Simulation summary

Crystal  Symmetry  Theory  Result
La2SeS2  P-3m1  HSE06+D3  computed minimum direct band gap 3.05 eV; computed E_g (with SOC) 2.93 eV; calculated density 5.24 g/cm³; E_hull (compound itself excluded from the hull) 57 meV per atom
InSbTe₃  R3m  r²SCANh  computed minimum direct band gap 1.18 eV; calculated density 6.18 g/cm³; E_hull (compound itself excluded from the hull) 38 meV per atom